First-principles data

At the r2SCAN+rVV10 level, PtGeS in Pca2_1, no. 29 (spin-unpolarized) shows a volume of 16.9 Å³/atom.
At the r2SCAN level, PdSrCl4 in I4/mcm, no. 140 shows a volume of 25.5 Å³/atom.
According to r2SCAN+rVV10, Ti2N2Se in P-3m1, no. 164 (spin-unpolarized) has a volume of 12.7 Å³/atom.
At the r2SCAN+rVV10 level, SrRbCl3 in Pnma, no. 62 shows a volume of 32.6 Å³/atom.